First-principles data

- WMo₂S₄Se₂ [P3m1, #156], Br_Se defect (next to 3 Mo), 1 of 8 replaced: rev-vdW-DF2 substitution energy 1.00 eV
- ω-tungsten diboride, Cl_B defect (site 1 of 3), 1 of 32 replaced: DFT (PBE) (remark: doubtful: it includes the strain energy of another functional's geometry) substitution energy 6.27 eV
- In₃GaSe₂S₂ [P3m1, #156], Al_Ga defect, (0001)-oriented, in-plane biaxial strain of -3%, 1 of 4 sites doped: MACE-MPA-0+D3(BJ) (machine-learned potential) substitution energy -0.20 eV
- InGaO₃ [P6₃/mmc, #194], N_O defect (3-fold site), 1 of 18 replaced: PW91 (remark: doubtful: it includes the strain energy of another functional's geometry) substitution energy 3.82 eV
- In₅GaP₆ [Pm, #6], Cd_In defect (site 1 of 5), 1 of 10 replaced: DFT (LDA) substitution energy 0.94 eV
- rock-salt scandium nitride [Fm3̄m, #225], Zr_Sc defect, 1 of 16 replaced: DFT (PBE) substitution energy -0.30 eV
- Si₂CGe [P4̄m2, #115], P_C defect, 1 of 8 replaced: DFT (LDA) (remark: doubtful: it includes the strain energy of another functional's geometry) substitution energy -1.26 eV
- Ga₈Se₅S₃ [P3m1, #156], Fe_Ga defect (site 7 of 8), 1 of 24 replaced: DFT (LDA) (remark: doubtful: it includes the strain energy of another functional's geometry) substitution energy 2.41 eV
- RuNiGe₂ [Pmn2₁, #31], Ir_Ru defect, 1 of 8 replaced: DFT (PBEsol) substitution energy 0.06 eV
- tausonite (strontium titanate), Sc_Ti defect, 1 of 8 replaced: DFT (PBEsol) (remark: doubtful) substitution energy 1.82 eV
- TiTaSi4 [F222], Ge substituting for Si (14-fold site), 1 in 24: DFT (PBEsol) substitution energy 0.43 eV
- tetragonal WSi2 [I4/mmm], Cr substituting for W, under -1.2% of biaxial strain in the (001) plane, 1 in 9: DFT (PBEsol) substitution energy 0.06 eV
- rutile tin dioxide, Cl_O defect, 1 of 32 replaced: DFT (PBEsol) (remark: doubtful) substitution energy 3.13 eV
- NbMoS₂Se₂ [P6̄m2, #187], Bi_Mo defect, 1 of 4 replaced: PBE+D3(BJ) substitution energy 4.76 eV
- SnGeS3Se [C2/m], As substituting for S (next to 1 Ge and 2 Sn), 1 in 12: MACE-MPA-0 (machine-learned potential) substitution energy 1.30 eV
- Ba₂PbHfO₆ [Fm3̄m, #225], Ta_Pb defect, 1 of 4 replaced: SCAN (remark: doubtful: it includes the strain energy of another functional's geometry) substitution energy -6.76 eV
- MgCdSi₂As₄ [I4̄, #82], Te_As defect, 1 of 20 replaced: DFT (PBE) (remark: doubtful: it includes the strain energy of another functional's geometry) substitution energy 0.82 eV
- CdHg₃Te₄ [Pmm2, #25], Li_Hg defect (site 1 of 4), 1 of 12 replaced: DFT (r2SCAN) (remark: doubtful) substitution energy -1.03 eV
- GaSe, As substituting for Se in a sheet, 1 in 18: DFT (r2SCAN) (remark: doubtful) substitution energy 1.75 eV
- Hg2SeTe [R3m], Ga substituting for Hg (next to 3 Se and 1 Te), 1 in 14: PET-OMAD-S+D3(BJ) (machine-learned potential) substitution energy -0.56 eV
- Pb₂ZrTiO₆ (PZT 50/50) [Pmm2, #25], N_O defect (next to 2 Ti), 1 of 24 replaced: DFT (r2SCAN) (remark: doubtful: it includes the strain energy of another functional's geometry) substitution energy 4.96 eV
- VMo₃N₄ [P3̄m1, #164], Ti_V defect, 1 of 4 replaced: PET-OMat-S (machine-learned potential) substitution energy -0.93 eV
- SnSi₃C₄ [P3m1, #156], B_C defect (site 1 of 4), -1.5% biaxial strain in the (0001) plane (indexed on the ordered cell), 1 in 16: DFT (r2SCAN) substitution energy 1.93 eV
- w-BN [P63mc], S substituting for N, 1 in 36: MACE-MPA-0 (machine-learned potential) substitution energy 6.64 eV
- CaFe₂Si₄O₁₂ [C2, #5], F_O defect (site 5 of 6), 1 of 24 replaced: DFT (r2SCAN) (remark: not the ground state) substitution energy -0.22 eV
- cuprite cuprous oxide, Mn_Cu defect, 1 of 32 replaced: DFT (PBE) substitution energy -0.08 eV
- AlN (aluminum nitride) [F4̄3m, #216], Se_N defect, 1 of 27 replaced: DFT (r2SCAN) (remark: doubtful: it includes the strain energy of another functional's geometry) substitution energy 5.63 eV
- HfSiC2 [Cmc21], Bi substituting for Si, under +1.5% of biaxial strain in the (10-10) plane (on the ordered crystal's own axes), 1 in 8: PET-MAD-S 1.6 (machine-learned potential) substitution energy 3.08 eV
- GaAl₂P₃ [C222, #21], Ge_Al defect (site 1 of 3), 1 of 8 replaced: PET-MAD-S 1.6 (machine-learned potential) substitution energy 1.54 eV
- Mg3Ni3As4 [R3m], Al substituting for Mg, 1 in 9: DFT (r2SCAN) (remark: doubtful: it includes the strain energy of another functional's geometry) substitution energy 0.73 eV
- Nb₄Se₇Te [P3m1, #156], Ta_Nb defect (site 4 of 4), 1 of 12 replaced: DFT (LDA) (remark: doubtful: it includes the strain energy of another functional's geometry) substitution energy 0.15 eV
- 1T-hafnium disulfide, I_S defect, (0001)-oriented, in-plane biaxial strain of -3%, 1 of 18 sites doped: PBE+D3(BJ) substitution energy 0.89 eV